crystal  symmetry  functional  result
In1 Ir4 La2 Sb3  P-4m2, No. 115  r²SCAN  absolute value of eQV_zz/h at the indium nucleus 182 MHz; highest In NQR frequency 30.3 MHz
C16H16NOP  P21, No. 4  r2SCAN+rVV10  electric field gradient V_zz at N -5.76 ×10²¹ V/m²; N quadrupolar asymmetry parameter η_Q 0.09; absolute value of eQV_zz/h at the nitrogen nucleus 2.85 MHz; highest N NQR frequency 2.20 MHz